Crystal & Symmetry & Case & Method & Result \\
\hline
Al$_{4}$Zn$_{4}$Mg$_{3}$Cu$_{6}$Se$_{16}$ & #1 & - & r2SCAN meta-GGA & formation energy from the elements -0.82 eV/atom \\
V$_{32}$N$_{3}$ & #10 & (10-2) slab & r2SCAN meta-GGA & E$_{surf}$ 2.59 J/m² \\
La$_{3}$CBi & #62 & (111) slab & r2SCAN meta-GGA & E$_{surf}$ 0.77 J/m² \\
PtZn$_{3}$Eu$_{4}$Ba$_{4}$O$_{15}$ & #186 & - & r2SCAN meta-GGA & modulus of rigidity (G) 54 GPa; elastic modulus (E) 138 GPa \\
Ca$_{2}$Tl$_{2}$Te$_{3}$ & #166 & - & r²SCAN+rVV10 & bulk modulus 30 GPa \\
VTaO$_{5}$ & #62 & - & r2SCAN meta-GGA & D$_{calc}$ 4.50 g/cc; ΔE vs. competing phases -37 meV per atom; atomization energy per atom 6.67 eV/atom \\
GaNaGeO$_{4}$ & #33 & - & r2SCAN meta-GGA & total magnetic moment per atom 0.00 μ_B/atom \\
Sc$_{3}$CsTe$_{5}$ & #11 & - & r²SCAN+rVV10 & volume 32.9 Å³/atom \\